First-principles data

- α-cristobalite SiO2(101) with 4.9 single silanols per nm², reaction Mg-O-H* + Zr(NMe2)4 → Mg-O-Zr(NMe2)3* + HNMe2 (next cycle's ligand exchange; following O-H* + MgCp2 → O-Mg(C5H5)* + CpH and then O-Mg(C5H5)* + H2O → O-Mg(OH)* + CpH; the grafted Mg is bonded to two O and one OH of the surface), 1.63 nm² cell: HSE06-D3(BJ)//r²SCAN+rVV10 with a ωB97M-V cluster correction (remark: r2SCAN+rVV10 missed its lab check on barriers; a barrierless path may exist; a lower path may exist; the starting surface has a lower form) activation barrier (from the adsorbed state) 0.44 eV, transition-state energy (relative to the separated reactants) -1.64 eV, reverse barrier (from the adsorbed products) 1.26 eV, overall barrier (largest rise from any state to a later one, desorption included) 1.30 eV